r2SCAN on HSE06 geometries predicts that O in an interstitial position in 4H-silicon carbide (4H polytype, charge +1, spin 1/2, about Cs symmetry, nucleus: C with 4 Si at 1.86 to 1.93 Å, 3.07 Å from the atom with the most spin, mean of 2 alike) (remark: in a test radical the isotropic part was over 25% off the all-electron value) has a ¹³C isotropic hyperfine parameter a_iso of 8.66 MHz and a dipolar ¹³C hyperfine coupling constant T (A∥ = a_iso + 2T) of 1.99 MHz.